Simulation summary

Calculations on Mn2Ru2PtNi3 in C2/m with PBEsol yield a net spin moment of 0.00 μB per atom.

With PBEsol+SOC, we obtain for MnPd in P4/mmm, #123 (+3% biaxial strain in the (001) plane) (remark: not the ground state) a largest atomic spin magnetic moment of 3.881 μ_B and a magnitude of the largest atomic orbital magnetic moment of 0.029 μ_B. In experiments on unstrained MnPd (CuAuI type, P4/mmm), the ordered moment is 4.4 μB (for Mn, 298 K, neutron diffraction).

With PBEsol, we obtain for Zn2Sn2BiAsSb2 in P1, #1 (-2.4% uniaxial strain along [001]) a length of lattice vector a of 6.214 Å, a unit-cell edge length b of 6.264 Å, a lattice parameter c of 7.449 Å, a ρ of 6.232 g/cm^3, a mean nearest-neighbour distance of 2.569 Å and a distance from tin to the closest atom in its first coordination shell of 2.646 Å.

Calculations on C18H12N2Se2 in P-1 with HSE06+D3(BJ) (remark: doubtful: it relaxed to a cell whose proportions differ from the given one's by over 8%) yield a volume per atom of 10.8 Å³/atom.